Simulation summary

With r2SCAN+rVV10, we obtain for the reaction P-O + HBr → P-Br + H-O of one molecule with one P-O bond in phosphosilicate glass with one P to eight Si (modelled as Si32P4O74) (at one 1.56 Å bond picked as typical, with the attacked P bonded to 4 O, and the leaving O to 1 P and 1 Si at an angle of 127° to the bond, before the molecule comes) (remark: the glass is a bond-switching model) a Bader charge on the attacked P atom of 3.76 e and an AIM charge on the departing oxygen atom of -1.60 e.